DFT results

## Os2PuSi2 (I4/mmm)
rMS-RPBEl results
remark: doubtful: it includes the strain energy of another functional's geometry
E_form: -0.5 eV atom⁻¹

## La2AlSi (P21/m), (100) surface, 17.5 Å film
HSE results
work function Φ: 3.5 eV

## CdZn7Te8 (P3m1), Ga substituting for Zn (site 5 of 7), 1 in 21
DFT-LDA results
remark: doubtful
net μ_spin per cell: 0.000 μ_B
largest local magnetic moment (spin contribution): 0.000 μ_B

## NiPtHf2Si2 (11-20) surface (R3m), d_slab = 10.4 Å
HSE12s results
IP: 4.1 eV